Compound & Theory & Shortest Si-Ir distance (adsorbate Si, surface Ir) [Å] & Shortest Cl-Ir distance (adsorbate Cl, surface Ir) [Å] & Si–H bond length in the adsorbate [Å] & Si–Cl bond length in the adsorbate [Å] \\
\hline
SiHCl(ads) on Ir(111) & rev-vdW-DF2 & 2.33 & 2.54 & 1.49 & 2.21 \\